{"compound": "4H-SiC(0001) surface with each outermost Si atom capped by a single H", "system": "reaction Si-H* + MoOCl4 → Si-MoOCl3* + HCl, surface cell area 0.98 nm²", "method": "rev-vdW-DF2//r2SCAN+rVV10", "remark": "r2SCAN+rVV10 missed its lab check on barriers; a lower path may exist; a spin crossing wasn't calculated; on the hexagonally stacked one of this polytype's two terraces", "E_TS relative to the separated reactants [eV]": 2.11}
{"compound": "H-decorated O vacancy near the interface of amorphous Al2O3 on amorphous InGaZn4O7", "system": "at a depth of 0.7 Å in amorphous Al2O3 from interface 1", "method": "DFT-r2SCAN", "remark": "one site in one model; includes a wider rearrangement of the stack; a lower structure may be missing; the passivant doesn't stay bonded at the defect; its depth differs with its charge; not checked against measurements", "H binding energy at fixed charge state q = +2 (free-atom reference, positive = bound) [eV]": 0.93, "hydrogen binding energy (positive when bound, relative to the free atom) for E_F at the top of the valence band of amorphous InGaZn4O7 [eV]": 4.68, "dissociation energy for release of a free H atom, E_F at midgap of a-InGaZn4O7 [eV]": 4.02, "H binding energy with E_F at the conduction band edge of a-InGaZn4O7 (free-atom reference, positive = bound) [eV]": 3.36}
{"compound": "gaseous InH3(NCMe)", "system": "name: (acetonitrile)trihydridoindium", "method": "ωB97X-D3(BJ)", "Hirshfeld charge on In [e]": 0.31, "Hirshfeld atomic charge of each terminal H bound to the In centre [e]": -0.17, "Hirshfeld charge on the acetonitrile ligand [e]": 0.20}
{"compound": "a-Si3N4 with 4.3 NH2/nm² and 4.3 NH/nm²", "system": "reaction [C2H3O2]* + RuCpEt(CO)2 → [C2H3O2]Ru(C5H5)Et(CO)* + CO (RuCpEt(CO)2 = dicarbonyl(cyclopentadienyl)(ethyl)ruthenium) at a full inhibitor layer of acetic acid (bound by AcOH + NH2* → C2H3O2* + NH3; 4.3 per nm²), 1.16 nm² supercell, gas pressure 10 Pa", "method": "transition-state theory on optB88-vdW//r2SCAN+rVV10", "remark": "not checked against measurements; from a constrained structure, not a true saddle; its edge-sharing tetrahedra may be unusually reactive; one patch of a glass that a learned potential made; the separated products may be too high; the slab has a lower form; with estimated vibrations", "log10 of the net turnover frequency in s⁻¹ at 150 °C, neglecting competing reactions": -18.2, "log10 of the net turnover frequency in s⁻¹ at 250 °C, neglecting competing reactions": -15.4, "log10 of the net turnover frequency in s⁻¹ at 350 °C, neglecting competing reactions": -13.5}
{"compound": "zinc-blende GaP", "system": "native phosphorus interstitial (P_i), global-minimum configuration found for each charge state", "method": "DFT-HSE06", "remark": "a charge isn't stable at this strain; not checked against measurements", "thermodynamic transition level 0/-1 above the valence band edge for -2% biaxial strain on (001), in the most stable defect orientation [eV]": 0.960}
{"compound": "α-cristobalite SiO2(101) with 4.9 Q³ silanols/nm²", "system": "C atom (in a molecule with no bond to the surface; bonded to 2 C and N) of intact adsorbed aniline, adsorption density 0.61 nm⁻²", "method": "r2SCAN ΔSCF on r2SCAN+rVV10 geometries", "remark": "not checked against measurements", "ΔE_B(C 1s) relative to C bound to N and 2 C in aniline(g) [eV]": 0.20, "initial-state part of the C 1s shift (relative to C bonded to N and 2 C in gaseous aniline) [eV]": 0.88, "final-state (screening) part of the C 1s shift (relative to C bonded to N and 2 C in gaseous aniline) [eV]": -0.68}
{"compound": "hexagonal CdS", "system": "arsenic-on-sulfur substitution (As_S)", "method": "DFT-HSE06", "shortest As–S bond length, q = +5 [Å]": 2.29, "As off-site displacement, q = +5 [Å]": 2.11, "shortest As–S bond length, q = +3 [Å]": 2.30, "As off-site displacement, q = +3 [Å]": 2.19, "shortest As–S bond length, q = +1 [Å]": 2.36, "As off-site displacement, q = +1 [Å]": 0.71}
{"compound": "unsupported (101) nanosheet comprising 4 cationic layers of orthorhombic Pca21-Hf0.5Zr0.5O2", "system": "polar axis along c, alternating Hf and Zr planes, 1 OH⁻ adsorbed on the positive surface and 1 H⁺ on the negative surface per 37 Å² cell", "method": "r2SCAN+rVV10", "remark": "not checked against measurements; sensitive to the arrangement of H; the k-mesh can miss a band edge", "electron affinity from the bulk CBM at the positive polar surface [eV]": 1.69, "depth of the bulk conduction band minimum below the vacuum level of the negative polar face [eV]": 1.90}
{"compound": "reaction Si(OH)2F-OSiH3 + HO2⁻ (aq, Si-O cleavage, anion O-O bond kept, SiO2 cluster model)", "system": "3 additional explicit H₂O, etchant at 1 mol L⁻¹, associative reaction path", "method": "r2SCAN-D4/SMD//B3LYP-D4", "remark": "this method missed its lab check", "complexation free energy at 25 °C (reactant complex minus separated reactants) [kJ mol⁻¹]": -32.0, "free energy of the Si–O bond-forming transition state TS1 relative to the isolated reactants at 25 °C [kJ mol⁻¹]": 1.7, "Gibbs free energy of the intermediate (adduct) relative to the separated reactants at 25 °C [kJ mol⁻¹]": -23.8, "Gibbs free energy of TS2 (Si–O bond cleavage) relative to the separated reactants at 25 °C [kJ mol⁻¹]": 29.8, "ΔG of the product complex vs. separated reactants (25 °C) [kJ mol⁻¹]": -7.5}
{"compound": "H-terminated Si0.5Ge0.5(100)-(2×1) with one H per dimer atom", "system": "etch step (*Ge)2(*GeH)SiH + HF(g) → (*Ge)(*GeH)SiHF + *GeH (HF breaking the Si-Ge back bond), Si center, neighbors before reaction H (1.49 Å), Ge (2.38 Å), Ge (2.39 Å) and Ge (2.45 Å), scission of the 2.39 Å bond, 1.22 nm² cell", "method": "r2SCAN+rVV10", "remark": "one random arrangement of the alloy", "zero-point contribution to the activation barrier measured from the adsorbed reactant [eV]": -0.08, "ZPE correction to E_TS (referenced to the separated reactants) [eV]": -0.04, "vibrational zero-point correction to ΔE_ads of the unreacted molecule [eV]": 0.04, "ΔE_ZPE for forming the product from the separated reactants [eV]": 0.02}
{"compound": "Σ53 (6-41)[11-2] symmetric tilt grain boundary in diamond-cubic Si", "method": "DFT-PBEsol", "remark": "from thin grains and few k-points, so it can be tenths of an eV off; may depend on the cell's size", "highest occupied level relative to the bulk valence band maximum [eV]": -0.05, "lowest unoccupied state energy referenced to the bulk conduction-band minimum [eV]": 0.16}
{"compound": "monoclinic HfO2", "space_group": "P21/c", "system": "nitrogen interstitial defect (N_i), N↑ − N↓ equivalent to 1 μB at q = +2 and 0 μB at q = +1", "method": "DFT-r2SCAN", "remark": "such values missed their lab check", "effective vibrational energy ħΩ of the charge +2 state along the +2/+1 configuration coordinate [meV]": 29, "Franck–Condon relaxation energy in charge state +1 after a vertical transition from charge state +2 [eV]": 2.01, "Huang–Rhys factor S for relaxation in charge state +1 from the geometry of charge state +2": 40, "effective vibrational energy ħΩ of the charge +1 state along the +2/+1 configuration coordinate [meV]": 47, "emission bandwidth at 0 K for electron capture by a center of charge +2 [eV]": 0.48}